r2SCAN+rVV10 gives I4/mmm In(001) on F-43m BeSe(100) a shortest nearest-neighbor distance across the interface of 2.51 Å and an interfacial dipole of -0.752 eV. r2SCAN+rVV10 with HSE06 band edges gives orthorhombic SrNbO3 (010)/cubic SrTiO3 (100) (remark: this method failed a lab check: a barrier's change between two metals on one substrate) an n-type Schottky barrier height of 0.191 eV and a p-type Schottky barrier height of 3.14 eV. r2SCAN+rVV10 with HSE06 band edges gives an orthorhombic SrHfO3 (010)/tetragonal AlInAs2 (001) [zincblende (100)] junction a hole barrier from SrHfO3 into AlInAs2 of -2.33 eV and an electron barrier from AlInAs2 into SrHfO3 of 2.01 eV. dielectric-dependent PBE0 gives Hf2La2O7/4H-SiC (remark: a learned potential made the glass) a computed band gap of the dielectric of 5.76 eV. a dielectric-dependent hybrid + spin-orbit coupling predicts that the LaGaO3/NaSbO3 heterojunction, (001) orientation, at the in-plane lattice constant of NdGaO3 has a hole barrier from LaGaO3 into NaSbO3 of 0.675 eV, a computed bandgap of LaGaO3 of 5.95 eV and a computed bandgap of NaSbO3 of 3.60 eV. r2SCAN+rVV10 predicts that the CsCl-type PrCd (110)/cubic NaCl (110) interface, coincidence cell 3 (remark: this method failed a lab check: work of separation) has an ideal work of separation of 0.860 J m-2. r²SCAN gives W7ReC8 [P-6m2] a reaction exothermicity with solid nickel of 0.02 eV per Ni atom and a weight gain in the first step of nickel uptake of 1.2 %. a dielectric-dependent hybrid + spin-orbit coupling gives the β-Al0.25In0.25Ga1.5O3/β-(AlxGa1−x)2O3 (x = 0.75) heterojunction, (010) orientation, at the in-plane lattice constant of β-Al0.5Ga1.5O3 an electron barrier from β-Al0.25In0.25Ga1.5O3 into β-Al1.5Ga0.5O3 of 1.56 eV, a computed bandgap of β-Al0.25In0.25Ga1.5O3 of 5.06 eV and a computed bandgap of β-Al1.5Ga0.5O3 of 6.78 eV. r2SCAN+rVV10 predicts that F-43m InSb(110) on Fd-3m Ge(110) has an ideal work of separation of 1.16 J m-2, a shortest nearest-neighbor distance across the interface of 2.59 Å and an interfacial dipole of -0.438 eV. r2SCAN+rVV10 gives P-3m1 MgCl2(0001) on P63/mmc WSe2(0001) an ideal work of separation of 0.213 J m-2, a shortest nearest-neighbor distance across the interface of 3.52 Å and an interfacial dipole of -0.0379 eV. r2SCAN+rVV10 with HSE06 band edges gives a rhombohedral AlF3 (10-14)/orthorhombic Sr2Ta2O7 (010) junction a hole barrier from AlF3 into Sr2Ta2O7 of -1.83 eV and an electron barrier from Sr2Ta2O7 into AlF3 of 4.55 eV. r²SCAN predicts that Pd2Si/InAs (100) has an interface energy of 0.781 J m-2.